crystal  space group  system  theory  binding energy E_bind of the lowest momentum-direct exciton [eV]  lowest optically allowed excitonic transition energy [eV]  BSE refractive index at 589 nm
Fr₂NaGaCl₅F  I4mm  +1.8% shear strain between [110] and [001]  HSE06+BSE  0.929  3.529  1.872